Simulation summary

- LiGaGeO4 (I-4): PBEsol ΔH<sub>f</sub> -1.90 eV/atom
- famatinite-type In<sub>3</sub>GaAs<sub>4</sub> (I-42m, no. 121): PET-OMat-S (machine-learned potential) ΔH<sub>f</sub> -0.25 eV/atom
- MgGa2GeO6 (R-3): BLYP ΔH<sub>f</sub> -1.90 eV/atom
- PbSnCd<sub>2</sub>Se<sub>4</sub> (R3m, no. 160): PET-OMat-S (machine-learned potential) ΔH<sub>f</sub> -0.49 eV/atom
- Ag2Ir5 (I4/mmm): LDA (remark: doubtful: it includes the strain energy of another functional's geometry) ΔH<sub>f</sub> 0.14 eV/atom
- C4S6 (P21/c): rVV10 ΔH<sub>f</sub> 0.17 eV/atom
- Pb2CdO3 (I4/mmm): HSE06 ΔH<sub>f</sub> -0.96 eV/atom
- NbTaCo<sub>3</sub>Ir (R3m, no. 160): MACE-MPA-0 (machine-learned potential) ΔH<sub>f</sub> -0.28 eV/atom
- Ti5Co4Al (P4/mmm): rMS-RPBEl (remark: doubtful: it includes the strain energy of another functional's geometry) ΔH<sub>f</sub> -0.42 eV/atom
- Rb<sub>2</sub>CdGeTe<sub>4</sub> (I-42m, no. 121): r²SCAN ΔH<sub>f</sub> -0.74 eV/atom
- Ag<sub>2</sub>Si<sub>3</sub> (P6<sub>3</sub>/mmc, no. 194): GAM (remark: doubtful: it includes the strain energy of another functional's geometry) ΔH<sub>f</sub> 0.58 eV/atom
- In2AlSbAs2 (P-3m1): RPA@r2SCAN ΔH<sub>f</sub> -0.13 eV/atom